DFT results

* NiV2O6 (nickel(II) metavanadate) in C2/m: GGA-PBEsol (remark: doubtful) m_h* (harmonic average over directions) 3.141 m_e
* beta-selenious anhydride, (001) biaxial strain, ε = -0.8%: rVV10 strain energy 0.427 meV/atom, mean in-plane stress σ_∥ (positive = tensile) -0.573 GPa
* KYS2 in R-3m, (11-20) biaxial strain, ε = +1%: WC (remark: without LO-TO splitting) ω_max(Γ) 270 1/cm
* MgSc2Te4 in R-3m: BEEF-vdW ΔH_f -1.1 eV atom⁻¹
* FeCo4Pd in P2/m: GGA-PBEsol calculated E_g 0.0 eV
* FePt2Ni in C2/m: GGA-PBEsol total magnetic moment per atom 1.1 μB/atom
* CaMg2NP in P4/mmm: MS2 ΔH_f -0.9 eV atom⁻¹
* CaLaNi2Si4 in Amm2: DFT-LDA (remark: doubtful: it includes the strain energy of another functional's geometry) ΔH_f -0.8 eV atom⁻¹